When GeSiCSn (#160) is calculated with DFT-r2SCAN, the electronic DOS in a window of about ±0.2 eV centered on the Fermi energy is 0.027 states/eV per atom.
We ran PBE0@PBE on a sheet of Hf3ZrSe8 and found that its CBM depth below vacuum is 4.32 eV.
In experiments on CsI (Pm-3m), the ionisation energy is 6.45 eV (photoelectric threshold). We ran DFT-PBE on the B2 cesium iodide (110) surface (thickness t = 12.7 Å) and found that its ionization potential is 4.93 eV.
When HfSnS4 (Imma) is calculated with DFT-r2SCAN (remark: doubtful: it includes the strain energy of another functional's geometry), the E$_{f}$ is -1.12 eV per atom.
We ran DFT-PBE on Ta substituting for Hf (site 1 of 2) in Hf4WC5 (R-3m) (1 in 12) (remark: doubtful: it includes the strain energy of another functional's geometry) and found that its substitution energy E$_{sub}$ is 0.68 eV.
We ran PBE+D3 on an ultrathin sheet of BiSbSe$_{2}$Te (#12) (1-layer) and found that its ionization potential is 5.40 eV.
We ran DFT-PBEsol on lanthanum monoselenide (LaSe) (#71) and found that its cell parameter a is 4.247 Å, its unit-cell parameter b is 4.264 Å, its lattice parameter c is 6.021 Å, its D$_{calc}$ is 6.636 g cm⁻³, its average distance from each atom to its closest neighbor is 3.009 Å and its mean nearest-neighbour (NN) distance of lanthanum for a coordination number of 6 is 3.010 Å.
We ran DFT-PBE on CaPdAuSi2 (F222) (remark: doubtful: it includes the strain energy of another functional's geometry) and found that its excess enthalpy over a mechanical mixture of I4/mmm CaPd$_{2}$Si$_{2}$ and I4/mmm CaAu$_{2}$Si$_{2}$ is 3.461 meV atom⁻¹.
We ran DFT-PBEsol on the GaCaN (100) surface (#129) (thickness t = 5.3 Å) and found that its surface energy σ is 1.30 J m-2.
When Ag$_{6}$LiNaI$_{8}$ (#216) is calculated with DFT-PBEsol, the directional harmonic mean hole mass ⟨1/m$_{h}$*⟩⁻¹ is 0.526 mₑ and the excess enthalpy over a mechanical mixture of P-43m LiAg$_{3}$I$_{4}$ and P-43m NaAg$_{3}$I$_{4}$ is 3.427 meV atom⁻¹.
When In2BAs3 (Imm2) is calculated with DFT-r2SCAN, the calculated E$_{g}$^dir is 0.157 eV.
We ran PBE+D3(BJ) on an ultrathin sheet of bismuth telluride (Bi$_{2}$Te$_{3}$) (#166) (2-layer) and found that its directional harmonic mean hole mass ⟨1/m$_{h}$*⟩⁻¹ is 0.282 mₑ.
We ran DFT-PBE on L12 PdNi$_{3}$ and found that its compression modulus is 184 GPa.
When an ultrathin sheet of PtSeTe (#156) (3-layer) is calculated with DFT-PBE (remark: doubtful), the work function is 5.15 eV.
Experiment gives bulk GaAs (sphalerite, F-43m) a band gap of 1.42 eV (298 K). We ran HSE06@PBE on the (110) surface of zinc-blende GaAs (F-43m) (18.1 Å film) and found that its calculated E$_{g}$^dir is 1.459 eV.
When a neutral hydrogen interstitial defect (H$_{i}$) in platinum (Pt) (#139) ((001) biaxial strain ε = -1%, 27-atom cell, relative to the pure elements) is calculated with DFT-PBE (remark: doubtful), the defect formation energy is 0.66 eV.